First-principles data

Fe-substituted polar orthorhombic Hf0.5Zr0.5O2 with Fe on 6.25% of cation sites and 1.56% of the O sites vacant to compensate it, relaxed lattice parameters and positions (zero stress), one Hf15Zr15Fe2O63 SQS, no configurational averaging by GGA-PBEsol (remark: not checked against measurements) -> mean electronic dielectric constant 5.50
t-ZrO2:La (P42/nmc) with 6.25% La on the cation sublattice and 1.56% charge-compensating V_O on the O sublattice, epitaxially strained to the (111) plane of the polar phase at 0% biaxial strain, in its own lowest-energy orientation, single Zr30La2O63 SQS by r2SCAN+rVV10 (remark: not checked against measurements) -> mean electronic dielectric constant 5.04